First-principles data

Within PBE, Lu₂Si₄TaNbO₁₆ (P4̄m2) (remark: doubtful: it includes the strain energy of another functional's geometry) is found to have a ΔH_mix relative to LuSi₂NbO₈ (I4̄m2) and LuSi₂TaO₈ (I4̄m2) of -0.003 meV atom⁻¹.